Calculations on CaIrGe₃ in I4mm, tetragonal with PET-OMat-S (machine-learned potential) yield a lowest zone-center optical phonon frequency (negative if imaginary) of 85.21 1/cm. Calculations on RuAl₅ in I4/mcm, tetragonal with TM yield a mean atomic volume of 16.2 Å³/atom. With PBEsol, we obtain for Ta₃Ru₄Cu in Pmmm, orthorhombic (uniaxially strained by +1.5% along [001]) a mean atomic volume of 14.9 Å³/atom. With optB88-vdW, we obtain for Ba₄SbSe₂Br in I4/mmm, tetragonal (remark: doubtful) a me* of 0.36 mₑ. With CAM-B3LYP, we obtain for CdHg₂Zn₂Se₅ in I-4m2, tetragonal ((001)-plane biaxial strain: +2%) a computed Eg of 3.18 eV. Calculations on Ru₅Ir in P-62m, hexagonal with PBEsol yield a K0 of 356 GPa. Calculations on RuSn in Pm-3m with PET-OMAD-S (machine-learned potential) yield a longitudinal acoustic velocity (polycrystalline average) of 4.919 km/s, a transverse sound velocity vt of the polycrystalline aggregate of 2.547 km/s and a Debye temperature from elastic constants of 334.9 K. With r2SCAN, we obtain for W in P6/mmm a density of 18.74 g/cm^3, an average nearest-neighbor distance of 2.584 angstrom, a lattice parameter along the a axis of 4.673 angstrom, a c-axis length of 2.584 angstrom and a first-shell ⟨d⟩ at the W site of 2.875 angstrom. In experiments on W (cubic, Im-3m), the density is 19.3 g/cm³. With r2SCAN, we obtain for MgYAlSn2 in P3m1 (on the lattice of MgYAlGe2) a DOS near EF (about ±0.2 eV) of 0.160 states/eV per atom. Calculations on AuZn5 in P-62m (at 5 GPa) with r²SCAN+SOC yield a mean atomic volume of 13.9 Å³/atom. With PBEsol, we obtain for In₆P₃AsSb₂ in P3m1, trigonal (uniaxially strained by -1.5% along [1-100]) a strain-induced change in total energy of 1.174 meV atom⁻¹ and an applied uniaxial stress (σ > 0 for tension) of -0.951 GPa. Calculations on Cu₄Si in Im-3m, cubic with PBEsol (remark: without LO-TO splitting) yield a maximum zone-center phonon frequency (no LO-TO splitting) of 425 1/cm.